Computed values

Cu migration by the vacancy mechanism in IrAl (Pm-3m) (on Ir's site, paired with a vacancy of Ir) was studied in PBEsol on r2SCAN geometries (remark: not checked against measurements; an upper bound; activation energies built on it missed their lab check), where its activation energy for migration in three dimensions equals 4.43 eV and its peak energy of the highest impurity–vacancy exchange step, measured from the most strongly bound impurity–vacancy pair equals 1.69 eV.
gaseous SeO3 (name: selenium trioxide) was studied in binary-encounter-Bethe (BEB) theory on Hartree-Fock orbitals with an ωB97M-V threshold (remark: not checked against measurements), where its total electron-impact ionization cross section at 15 eV equals 0.0979 Å², its total electron-impact ionization cross section at 20 eV equals 1.03 Å² and its total electron-impact ionization cross section at 30 eV equals 3.07 Å².
The Mn-Ti pair (Mn on Al's site and Ti on Al's site) in Al (Fm-3m) (108-site supercell) was studied in DFT (r2SCAN) (remark: not checked against measurements; may not be converged with the k-mesh; only an order of magnitude, with no vibrational entropy), where its log₁₀ K_pair at 100 °C (dilute-limit equilibrium ratio of pair concentration to the product of isolated-solute concentrations, all per host atom) equals 1.9 and its log₁₀ K_pair at 400 °C (dilute-limit equilibrium ratio of pair concentration to the product of isolated-solute concentrations, all per host atom) equals 1.7.
C substituting for O complexed with Nb substituting for Hf in m-hafnium dioxide (charge -2, spin 1/2, on the O site with 4 Hf at a mean 2.20 Å, about C1 symmetry, nucleus: Hf with 7 O at 2.05 to 2.27 Å, 3.43 Å from the atom with the most spin) was studied in PBEsol on HSE06 geometries, where its spin density integrated over the atom's Voronoi cell equals 0.010 electrons.